We ran phonons alone in r²SCAN, at 300 K on V2SiC [P63/mmc] and found that its conduction-electron mean free path at 300 K calculated with r2SCAN plus any correction for spin-orbit interaction is 8.4 nm and its phonon-limited electrical resistivity at 300 K is 22.24 micro-ohm cm.